{"compound": "ZnCuNiSr", "space_group": "#160", "method": "optB88-vdW", "remark": "doubtful: it includes the strain energy of another functional's geometry", "enthalpy of formation [eV per atom]": -0.2}
{"compound": "AlCuF₆", "space_group": "#147", "method": "r2SCAN meta-GGA", "remark": "doubtful", "enthalpy of formation [eV per atom]": -2.8}
{"compound": "NiW₃MoSi₇", "space_group": "#25", "method": "optPBE-vdW", "enthalpy of formation [eV per atom]": 0.2}
{"compound": "InCu₄Mg₃", "space_group": "#139", "method": "PBEsol+D3(BJ)", "remark": "doubtful: it includes the strain energy of another functional's geometry", "enthalpy of formation [eV per atom]": -0.1}